Computed values

| Crystal | Space group | Case | Method | Remark | ⟨v<sub>F</sub>⟩ [10⁵ m/s] |
|---|---|---|---|---|---|
| TiNbRu2 | Fm-3m | at 5 GPa | GGA-PBEsol | - | 3.513 |
| LuTl3 | Pm-3m | - | r²SCAN | - | 7.104 |
| Ir3Pb | Pm-3m | - | GGA-PBEsol | doubtful | 2.402 |
| B2 MoW | - | - | GGA-PBE | doubtful | 5.963 |
| SnGe | P2/c, No. 13 | - | r²SCAN | doubtful | 10.46 |
| GaInNSb | R3m, No. 160 | - | GGA-PBE | doubtful | 3.990 |
| TaNbN2 | P4/mmm | - | r²SCAN | - | 8.454 |
| cerium nitride | Fm-3m, No. 225 | - | GGA-PBE | - | 1.920 |
| Mn2CoNi | Pmmm | - | PW91 | not the ground state; doubtful | 2.444 |
| L11 CuPt | R-3m, No. 166 | - | GGA-PBE | - | 7.608 |
| NiAg | R-3m | +1% uniaxial strain along [0001] | GGA-PBE | - | 3.131 |
| NiPdCoFe | Pmmm, No. 47 | ε<sub>biax</sub> = +1.5% in the (100) plane | GGA-PBEsol | doubtful | 3.626 |
| L12 Co<sub>3</sub>Ta | - | - | GGA-PBEsol | - | 2.639 |
| SnCaGe<sub>2</sub> | P4/mmm, No. 123 | - | GGA-PBEsol | doubtful | 6.598 |
| ZrHfN<sub>2</sub> | P-6m2, No. 187 | +2.4% (0001) biaxial strain, out-of-plane dimension fixed | LDA | doubtful | 4.502 |
| BaPCl | I4mm | on the lattice of CaPCl | optB88-vdW | - | 2.428 |